## SrGe(BO3)2 (space group R-3)
DFT-r2SCAN results
energy above hull: 14 meV/atom
cohesive energy: 6.10 eV/atom
density: 4.26 g/cm³

## CuInTeS (space group Cc)
r²SCAN+rVV10 results
energy above hull: 23 meV/atom
cohesive energy: 3.55 eV/atom
density: 5.61 g/cm³
formation energy with spin-orbit coupling: -0.456 eV/atom

## CdInSbSe (space group R3m)
r²SCAN+rVV10 results
energy above hull: 35 meV/atom
cohesive energy: 2.80 eV/atom
density: 5.61 g/cm³
formation energy with spin-orbit coupling: -0.429 eV/atom

## Ca3BiAs (space group Pmmn)
r²SCAN+rVV10 results
energy above hull: 0.0 meV/atom
cohesive energy: 3.67 eV/atom
density: 4.43 g/cm³
formation energy with spin-orbit coupling: -1.213 eV/atom